At the r2SCAN level, orthorhombic BeP2O6 (C222_1, orthorhombic) shows a strongest infrared line of 1001 cm-1, a strongest infrared line's intensity of 1088 km/mol, a total infrared intensity of 7689 km/mol and a highest polar longitudinal frequency of 1419 cm-1.

According to r2SCAN with spin–orbit coupling, negative charge carriers (e⁻) in β-K2Hg3Ge2S8 has a Seebeck coefficient at 600 K (doping 1e+18 per cm³) of -479 μV/K, a Seebeck coefficient at 600 K (doping 1e+19 per cm³) of -284 μV/K and a Seebeck coefficient at 600 K (doping 1e+20 per cm³) of -115 μV/K.

At the r2SCAN with spin–orbit coupling level, holes in monoclinic HgBeTe2 (Cm, monoclinic) (remark: The undoped crystal's own electrons and holes change the coefficient by 10 μV/K or more up to 10¹⁸ per cm³ at 900 K, and the second set's often at heavier doping and lower temperature too. Those values hang on the gap, and on giving electrons and holes the same relaxation time. r2SCAN usually makes a gap too narrow. HSE06 gives these bands a gap of 1.37 eV) shows a Seebeck coefficient at 300 K (doping 1e+18 per cm³) of 352 μV/K, a Seebeck coefficient at 300 K (doping 1e+19 per cm³) of 175 μV/K, a Seebeck coefficient at 300 K (doping 1e+20 per cm³) of 68 μV/K and a Seebeck coefficient at 300 K (doping 1e+21 per cm³) of 30 μV/K.

At the r2SCAN+U level, Ni2GeO4 (Fd-3m) shows a rms displacement along one axis at 298 K (Ni) of 0.062 Å, a rms displacement along one axis at 298 K (Ge) of 0.055 Å and a rms displacement along one axis at 298 K (O) of 0.068 Å.

At the r2SCAN with spin–orbit coupling level, orthorhombic Sr2CdAs2 (Cmc2_1, orthorhombic) (remark: The undoped crystal's own electrons and holes change the coefficient by 10 μV/K or more up to 10¹⁸ per cm³ at 900 K, and the second set's often at heavier doping and lower temperature too. Those values hang on the gap, and on giving electrons and holes the same relaxation time. r2SCAN usually makes a gap too narrow. HSE06 gives these bands a gap of 1.19 eV) shows a undoped conductivity over relaxation time (a, 600 K) of 0.00022 ×10¹⁸ per Ω m s, a undoped conductivity over relaxation time (a, 900 K) of 0.0099 ×10¹⁸ per Ω m s, a undoped conductivity over relaxation time (b, 600 K) of 0.00022 ×10¹⁸ per Ω m s, a undoped conductivity over relaxation time (b, 900 K) of 0.0095 ×10¹⁸ per Ω m s, a undoped conductivity over relaxation time (c, 600 K) of 0.00020 ×10¹⁸ per Ω m s and a undoped conductivity over relaxation time (c, 900 K) of 0.0090 ×10¹⁸ per Ω m s.

According to r2SCAN, orthorhombic GdLu7O12 (I2_12_12_1, orthorhombic) (at 300 kelvin) has a frequency below which heat is carried in 100 nm grains (50%) of 72 cm-1 and a frequency below which heat is carried in 100 nm grains (90%) of 146 cm-1.

At the r2SCAN level, triclinic K2MgMo2O8·2H2O (P-1, triclinic) shows a theoretical band gap of 4.81 eV.

At the r2SCAN level, HgP2 (Pna21) (remark: signs depend on the cell's orientation) shows an ions' part of the Pockels coefficient (r23) of -1.58 pm/V, an ions' part of the Pockels coefficient (r51) of -0.21 pm/V, an ions' part of the Pockels coefficient (r13) of -0.18 pm/V, an ions' part of the Pockels coefficient (r33) of -0.24 pm/V and an ions' part of the Pockels coefficient (r42) of -0.60 pm/V.

According to r2SCAN, monoclinic Ag2AlCr2S6 (C2/m, monoclinic) (at 300 kelvin) has a cubic forces at classical thermal displacements percent of harmonic of 19, a four phonon percent of heat carrying phonons scattering of 14 and a tunnelling percent of conductivity of 3.

According to r2SCAN, tetragonal Ag5CuF8 (I-4, tetragonal) (remark: without LO-TO splitting) has a highest zone-center phonon frequency of 438 cm-1.

At the r2SCAN level, rhombohedral Hf4C3 (R-3m, rhombohedral) shows a percent change of axes for 1 percent of volume (a) of 0.31 and a percent change of axes for 1 percent of volume (c) of 0.38.

According to HSE06 with spin–orbit coupling, holes in monoclinic CdSeO4·H2O (P2_1/c, monoclinic) has a Seebeck coefficient at 600 K (doping 1e+18 per cm³) of 720 μV/K, a Seebeck coefficient at 600 K (doping 1e+19 per cm³) of 522 μV/K, a Seebeck coefficient at 600 K (doping 1e+20 per cm³) of 325 μV/K and a Seebeck coefficient at 600 K (doping 1e+21 per cm³) of 140 μV/K.

At the r2SCAN level, monoclinic Ba2NbO(PO4)2F (P2_1, monoclinic) shows an energy above hull of 0.0 meV/atom, a cohesive energy of 5.97 eV/atom and a density of 4.27 g/cm³.

At the r2SCAN and r2SCAN+rVV10 level, tetragonal Ba2Sr2Bi2Se (I4/mmm, tetragonal) shows an electronic permittivity of 9.27, a refractive index of 3.04, a birefringence of 0.156, a reflectance below the gap of 0.256, an electronic polarisability of 51.2 Å³ per formula unit and a highest polar longitudinal frequency of 266 cm-1.

At the HSE06 with spin–orbit coupling level, holes in triclinic RbVO2(IO3)2 (P-1, triclinic) (remark: The holes are so heavy that they may hop rather than move in bands, which the calculation assumes) shows a Seebeck coefficient at 600 K (doping 1e+18 per cm³) of 782 μV/K, a Seebeck coefficient at 600 K (doping 1e+19 per cm³) of 584 μV/K, a Seebeck coefficient at 600 K (doping 1e+20 per cm³) of 385 μV/K and a Seebeck coefficient at 600 K (doping 1e+21 per cm³) of 186 μV/K.

According to r2SCAN, monoclinic ordered In0.75Ga0.25N (Cm, monoclinic) has a largest longitudinal e of 1.01 C/m², a largest longitudinal d of 6.0 pC/N, a largest shear d of 9.4 pC/N, a size of hydrostatic d of 0.3 pC/N, a largest longitudinal g of 45.0 mV m/N and a largest thickness coupling k2 of 3.0 %.

According to HSE06 with spin–orbit coupling, holes in trigonal Pd3V2S8 (P-3m1, trigonal) has a Seebeck coefficient at 900 K (doping 1e+18 per cm³) of 768 μV/K, a Seebeck coefficient at 900 K (doping 1e+19 per cm³) of 570 μV/K, a Seebeck coefficient at 900 K (doping 1e+20 per cm³) of 372 μV/K and a Seebeck coefficient at 900 K (doping 1e+21 per cm³) of 183 μV/K.

At the r2SCAN level, monoclinic LiGeTaO5 (P2_1/c, monoclinic) (at 600 kelvin) shows a frequency below which heat is carried (50%) of 64 cm-1 and a frequency below which heat is carried (90%) of 186 cm-1.

At the r2SCAN+rVV10 level, monoclinic Zn2Sn2SbAs3 (C2, monoclinic) (at 600 kelvin) shows a cubic forces at classical thermal displacements percent of harmonic of 26, a four phonon percent of heat carrying phonons scattering of 19 and a tunnelling percent of conductivity of 3.

At the r2SCAN with spin–orbit coupling level, holes in tetragonal BeSe (P4_2/mnm, tetragonal) shows a Seebeck coefficient at 300 K (doping 1e+18 per cm³) of 495 μV/K, a Seebeck coefficient at 300 K (doping 1e+19 per cm³) of 302 μV/K, a Seebeck coefficient at 300 K (doping 1e+20 per cm³) of 140 μV/K and a Seebeck coefficient at 300 K (doping 1e+21 per cm³) of 44 μV/K.

At the r2SCAN+U+rVV10 and HSE06 level, TlMnCl3 (Pnma) shows a highest polar longitudinal frequency of 278 cm-1.

At the r2SCAN+rVV10 level, triclinic ZnGa2Te3S (P1, triclinic) (at 300 kelvin) shows a frequency below which heat is carried in 100 nm grains (50%) of 45 cm-1 and a frequency below which heat is carried in 100 nm grains (90%) of 78 cm-1.

At the r2SCAN+U level, inverse weberite MnFeF5·2H2O shows a nearest neighbours (O–H) of 0.97 Å, a nearest neighbours (H–F) of 1.84 Å, a nearest neighbours (Fe–F) of 1.93 Å and a nearest neighbours (Mn–F) of 2.11 Å.

According to r2SCAN+rVV10 and HSE06, monoclinic KCeSiS4 (P2_1, monoclinic) (remark: signs depend on the cell's orientation) has a piezoelectric strain coefficient (d34) of -4.5 pC/N and a piezoelectric strain coefficient (d36) of 3.0 pC/N.

At the r2SCAN level, tetragonal YAcO2Se (P4mm, tetragonal) (at 300 kelvin) shows a frequency below which heat is carried in 100 nm grains (50%) of 66 cm-1 and a frequency below which heat is carried in 100 nm grains (90%) of 221 cm-1.

According to r2SCAN, tetragonal LuNi2B2C (I4/mmm, tetragonal) has a formation energy of -0.55 eV/atom.

According to r2SCAN, trigonal InAlTeO6 (P-31c, trigonal) (at 600 kelvin) has a frequency below which heat is carried (50%) of 85 cm-1 and a frequency below which heat is carried (90%) of 235 cm-1.

At the r2SCAN+U level, orthorhombic UMoO5 (Pcca, orthorhombic) (at 300 kelvin) shows a lattice thermal conductivity (a) of 6.6 W/(m K), a lattice thermal conductivity (b) of 9.6 W/(m K) and a lattice thermal conductivity (c) of 5.1 W/(m K).

According to r2SCAN, trigonal KLiSO4 has a static dielectric constant of 5.2.

At the r2SCAN with spin–orbit coupling level, tetragonal Cs2In3 (I4/mmm, tetragonal) (remark: The undoped crystal's own electrons and holes change the coefficient by 10 μV/K or more up to 10²⁰ per cm³ at 300 K, up to 10²⁰ at 600 K and up to 10²⁰ at 900 K, and the second set's often at heavier doping and lower temperature too. Those values, of which some even have their sign reversed, hang on the gap, and on giving electrons and holes the same relaxation time. r2SCAN can close a real gap. HSE06 gives these bands a gap of 0.16 eV) shows a undoped Seebeck coefficient (a, 300 K) of -89 μV/K, a undoped Seebeck coefficient (a, 600 K) of -76 μV/K, a undoped Seebeck coefficient (a, 900 K) of -68 μV/K, a undoped Seebeck coefficient (c, 300 K) of 100 μV/K, a undoped Seebeck coefficient (c, 600 K) of -89 μV/K and a undoped Seebeck coefficient (c, 900 K) of -160 μV/K.

At the r2SCAN and r2SCAN+rVV10 level, monoclinic ordered Mg0.5Zn0.5Te (Cm, monoclinic) (remark: signs depend on the cell's orientation) shows an electrons' part of the Pockels coefficient (r13) of 1.74 pm/V, an electrons' part of the Pockels coefficient (r51) of 1.80 pm/V, an electrons' part of the Pockels coefficient (r21) of -1.19 pm/V, an electrons' part of the Pockels coefficient (r11) of 1.41 pm/V, an electrons' part of the Pockels coefficient (r62) of -1.17 pm/V and an electrons' part of the Pockels coefficient (r33) of -0.82 pm/V.

At the r2SCAN level, monoclinic CaNb3O8 (Cm, monoclinic) (remark: may be too low, without LO-TO splitting) shows a highest phonon frequency of 937 cm-1.